First-principles data

[HSE06 on r2SCAN geometries] glassy Ga2O3, Ga atom (bonded to 4 O; 3.45 Å from the defect) at interstitial H (charge -1; as a hydroxyl; nearest metals Ga at 2.4 Å, Ga at 2.4 Å, Ga at 2.6 Å, Ga at 2.6 Å and Ga at 2.6 Å) (remark: such values missed their lab check; a learned potential made the glass; metals trap two of the electrons; includes a lasting rearrangement of the glass): ⁷¹Ga quadrupole coupling constant (C_Q) = 9.1 MHz
[HSE06 on r2SCAN geometries] amorphous In-Ga oxide (In:Ga = 1:5), Ga atom (bonded to 5 O; 3.54 Å from the defect) at an O vacancy (charge +2; the missing O was bonded to 1 In and 2 Ga; nearest metals In at 2.3 Å, Ga at 2.5 Å, Ga at 2.9 Å, Ga at 3.1 Å and Ga at 3.3 Å) (remark: such values missed their lab check; a learned potential made the glass; includes a lasting rearrangement of the glass): ⁷¹Ga quadrupole coupling constant (C_Q) = 7.5 MHz
[r2SCAN] amorphous GaZnO_x (Ga/Zn = 2/1), Ga atom (bonded to 4 O; 3.09 Å from the defect) at an O vacancy (charge +2; the missing O was bonded to 3 Ga; nearest metals Ga at 2.3 Å, Ga at 2.4 Å, Ga at 2.7 Å, Zn at 2.9 Å and Ga at 3.1 Å) (remark: such values missed their lab check; a learned potential made the glass; includes a lasting rearrangement of the glass): ⁷¹Ga quadrupole coupling constant (C_Q) = 14.9 MHz, ηQ = 0.28
[HSE06 on r2SCAN geometries] amorphous Ga-Zn oxide (Ga:Zn = 5:1), Ga atom (bonded to 4 O; 3.65 Å from the defect) at an O vacancy (charge 0; the missing O was bonded to 2 Ga and 1 Zn; nearest metals Ga at 1.2 Å, Ga at 1.6 Å, Zn at 2.5 Å, Ga at 3.1 Å and Ga at 3.3 Å) (remark: such values missed their lab check; a learned potential made the glass): ⁷¹Ga quadrupole coupling constant (C_Q) = -23.2 MHz
[LAK on r2SCAN geometries] amorphous phase of In-Ga-Zn-O with 1:4:1 cation stoichiometry, Ga atom (bonded to 5 O and 1 H; to 5 O without the defect; 1.83 Å from the defect) at interstitial H (charge -1; as H on metal; nearest metals Zn at 1.6 Å, Ga at 1.8 Å, Ga at 2.4 Å, Ga at 2.8 Å and Ga at 2.9 Å) (remark: such values missed their lab check; a learned potential made the glass; usually not the lowest form at this charge; includes a lasting rearrangement of the glass): ⁷¹Ga quadrupole coupling constant (C_Q) = -11.2 MHz
[r2SCAN] amorphous In-Ga oxide (In:Ga = 1:2), Ga atom (bonded to 5 O; 3.15 Å from the defect) at an O vacancy holding one H (charge -1; as H on metal; the missing O was bonded to 1 In and 2 Ga; nearest metals Ga at 1.6 Å, In at 1.7 Å, Ga at 2.1 Å, Ga at 3.2 Å and Ga at 3.8 Å) (remark: such values missed their lab check; a learned potential made the glass; metals trap two of the electrons, and in HSE06 such forms are almost never as stable as charge +1; the sign means little, as η is near 1): ⁷¹Ga quadrupole coupling constant (C_Q) = 13.3 MHz, ηQ = 0.98
[LAK on r2SCAN geometries] amorphous GaZnO_x (Ga/Zn = 1/1), Ga atom (bonded to 4 O at 1.82 to 1.88 Å) (the lower in coupling of 2 such), pristine structure from quench run 3 (remark: such values missed their lab check; a learned potential made the glass; the sign means little, as η is near 1): ⁷¹Ga quadrupole coupling constant (C_Q) = -12.2 MHz
[LAK on r2SCAN geometries] amorphous phase of In-Ga-Zn-O with 2:3:1 cation stoichiometry, Ga atom (bonded to 4 O; 3.34 Å from the defect) at interstitial H (charge -1; as a hydroxyl; nearest metals In at 2.6 Å, Ga at 2.6 Å, In at 2.7 Å, Ga at 2.8 Å and In at 2.8 Å) (remark: such values missed their lab check; a learned potential made the glass; metals trap two of the electrons, and in HSE06 such forms are almost never as stable as charge +1; includes a lasting rearrangement of the glass; the sign means little, as η is near 1): ⁷¹Ga quadrupole coupling constant (C_Q) = -11.8 MHz